DFT results

Within PET-OMat-S (machine-learned potential), Ti2TaWAl8 (space group #44) is found to have an incompressibility of 122 GPa.

Within HSE06@PBE, WMo3S5Se3 (space group #6) (uniaxial strain ε = +1% along [010]) is found to have a calculated band-gap energy of 1.2 eV.